## CoSi2 [Fm-3m], fluorite-type structure, in uniaxial strain normal to (110), lateral lattice held
r2SCAN meta-GGA results
volume change at 1.2% tensile strain: 1.2 %
volume change at 3% tensile strain: 3.0 %
volume change at 6% tensile strain: 6.0 %
volume change at 9% tensile strain: 9.0 %
volume change at 12% tensile strain: 12.0 %

## surface dissociation step CoH(PF₂)(PF₃)* + * → Co(PF₂)(PF₃)* + H* on Al/Co-terminated CoAl(110)
r2SCAN+rVV10//rev-vdW-DF2 results
remark: the same calculation in rev-vdW-DF2 missed its lab check; the slab's lower magnetic state isn't used
transition-state energy relative to the adsorbed reactant: 0.15 eV

## NCO⁻ + Zr(NCO)₃ fragmentation channel in DEA to gaseous Zr(NCO)₄
ωB97M-V//ωB97X-D3(BJ) results
remark: not checked against measurements
minimum energy thermochemically required for the reaction at 0 K: 1.61 eV

## TiN(001)/m-HfO₂(010)/TiN(001) stack with an interstitial F, 2.3 Å inside the electrode from interface 1, 9.4×10¹³ per cm²
LAK results
remark: one site in one model; the defect moves or rebonds away from this site
QTAIM atomic charge of F: -0.87 e

## reaction MoH2Cp2* → MoH2(Cp)* + (Cp)* on Mo/N-terminated β-Mo2N(001)
RPBE//rev-vdW-DF2 results
remark: this method puts whole depositions too far uphill
energy change of the surface reaction, each species adsorbed on its own: -0.51 eV

## amorphous SiO2 with 4.1 OH per nm², N atom (in a molecule with no bond to the surface; bonded to 2 C; accepting an H bond from O) of intact adsorbed 1,2,4-triazole, coverage 0.69 per nm²
r2SCAN ΔSCF on r2SCAN+rVV10 geometries results
remark: not checked against measurements; one small patch, and a learned potential made the glass; the surface is metastable, as it has a lower form
core-level N 1s binding-energy shift (relative to N bonded to 2 C in gaseous triazole): 0.32 eV
initial-state part of the N 1s shift (relative to N bonded to 2 C in gaseous triazole): 1.24 eV
final-state (screening) part of the N 1s shift (relative to N bonded to 2 C in gaseous triazole): -0.92 eV

## Al/Rh-terminated RhAl(110) with one Al atom 2.2 Å below the surface replaced by Ge
RPBE on rescaled rev-vdW-DF2 geometries results
remark: the same calculation in rev-vdW-DF2 missed its lab check on pure metals
formation energy of substitutional Ge on the Al site (referenced to the elemental solids): 1.32 eV
segregation energy E_seg with respect to the same type of site at a depth of 4.3 Å (negative if this site is favoured): -0.25 eV

## amorphous mixed oxide of indium, gallium and zinc in the atomic proportions 4:1:1, O atom (bonded to 4 In; 2.92 Å from the defect) at an O vacancy holding one H (charge -1; as H on metal; the missing O was bonded to 1 In and 2 Ga; nearest metals Zn at 1.7 Å, In at 1.8 Å, In at 2.3 Å, In at 2.4 Å and Ga at 3.5 Å)
LAK on r2SCAN geometries results
remark: such values missed their lab check; a learned potential made the glass; metals trap two of the electrons, and in HSE06 such forms are almost never as stable as charge +1
nuclear quadrupole coupling constant C_Q of ¹⁷O: 1.92 MHz